Compound & Case & Theory & Remark & Reaction enthalpy at 298 K [eV] \\
\hline
reaction Mo(CH2CHCHCH2)3(g) + 8 O2(g) → Mo(s) + CH2CHCHCH2(g) + 8 CO2(g) + 6 H2(g) & - & ωB97M(2) with measured sublimation enthalpies & the same calculation in ωB97M-V missed its lab check & -34.24 \\
the reaction Rh(cod)Cp(g) + 13 O2(g) → Rh(s) + 13 CO2(g) + 17/2 H2(g) & cod: 1,5-cyclooctadiene & ωB97M-V with measured sublimation enthalpies & this method missed its lab check & -54.08 \\
reaction Ti(N(CH3)2)3Cp(g) + 3 SiH3Cl(g) → TiSi2(s) + SiHCl3(g) + 3 CH3NCH2(g) + 5/2 C2H4(g) + 3 H2(g) & - & ωB97M(2) with measured sublimation enthalpies and rev-vdW-DF2's formation energy of the solid & the same calculation in ωB97M-V missed its lab check & 3.16 \\
reaction 2 Ni(EtCp)2(g) + 1/2 Si2Cl6(g) + 7/2 H2(g) → Ni2Si(s) + 4 EtCpH(g) + 3 HCl(g) & EtCpH: 1-ethylcyclopentadiene & ωB97M(2) with measured sublimation enthalpies and rev-vdW-DF2's formation energy of the solid & the same calculation in ωB97M-V missed its lab check & 0.87 \\
reaction Ru(CH2CHCHCH2)(PhEt)(g) + 2 (CH3)3CNH2(g) → Ru(s) + 9 C2H4(g) + 2 HCN(g) & PhEt: ethylbenzene & ωB97M(2) with measured sublimation enthalpies & the same calculation in ωB97M-V missed its lab check & 8.89 \\
reaction 3 RhCp(CO)2(g) + 4 SiH3CH3(g) → Rh3Si4(s) + 19/5 CpH(g) + 6 CO(g) + 81/10 H2(g) & - & CCSD(T) with measured sublimation enthalpies and rev-vdW-DF2's formation energy of the solid & - & -0.32 \\
the reaction TiF4(g) + 5/2 [AlI3]2(g) + 13/2 H2(g) → Al3Ti(s) + 2 AlF2I(g) + 13 HI(g) & - & ωB97M-V with measured sublimation enthalpies and rev-vdW-DF2's formation energy of the solid & this method missed its lab check & 12.96 \\
reaction Ir(CH2CHCHCH2)Cp(g) + 7/2 H2(g) → Ir(s) + 9/2 C2H4(g) & - & ωB97M(2) with measured sublimation enthalpies & the same calculation in ωB97M-V missed its lab check & 0.44 \\
reaction Ni(iPr-amd)2(g) → Ni(s) + 2 CH3CH(CH3)NC(CH3)NC(CH3)CH3(g) + H2(g) & iPr-amd: N,N'-diisopropylacetamidinate & ωB97M(2) with measured sublimation enthalpies & the same calculation in ωB97M-V missed its lab check & 0.90 \\
reaction 3 MoO2Br2(g) + 4 SiHCl3(g) + 4 H2(g) → MoSi2(s) + 2 MoOBr3(g) + 2 SiCl4(g) + 4 HCl(g) + 4 H2O(g) & - & CCSD(T) with measured sublimation enthalpies and rev-vdW-DF2's formation energy of the solid & - & 0.51 \\
reaction Ta((CH3)3CN)(N(CH3)2)3(g) → Ta(s) + CH3C(CH2)CH3(g) + 3 CH3NCH2(g) + 2 H2(g) + 1/2 N2(g) & - & ωB97M-V with measured sublimation enthalpies & this method missed its lab check & 4.71 \\
reaction NbH3Cp2(g) + 43/12 SiH2I2(g) → NbSi2(s) + 19/12 SiI4(g) + 10/3 CH3CCH(g) + 3 H2(g) + 5/6 HI(g) & - & CCSD(T) with measured sublimation enthalpies and rev-vdW-DF2's formation energy of the solid & - & 3.20 \\
reaction Ir(EtCp)(cod)(g) + AlH(CH3)2(g) → IrAl(s) + 17/7 cyclo[C(CCH2)CHCHCHCH](g) + 47/7 H2(g) & cod: 1,5-cyclooctadiene & ωB97M(2) with measured sublimation enthalpies and rev-vdW-DF2's formation energy of the solid & the same calculation in ωB97M-V missed its lab check & 6.70 \\
reaction 1/2 [NiCl2]2(g) + 2 SiH2I2(g) → NiSi(s) + SiCl2(g) + 2 H2(g) + 2 I2(g) & - & ωB97M(2) with measured sublimation enthalpies and rev-vdW-DF2's formation energy of the solid & the same calculation in ωB97M-V missed its lab check & 1.39 \\